## B2 PdCu, at 3 gigapascals
DFT (PBEsol) results
avg. Fermi velocity vF: 3.737 10⁵ m/s
intraband plasma frequency ωp (isotropic average): 6.021 eV
ρ0λ averaged over transport directions: 8.532 10⁻¹⁶ Ω m²

## CPH6F, atomically thin sheet
DFT (PBEsol) results
electron effective mass m*: 0.88 mₑ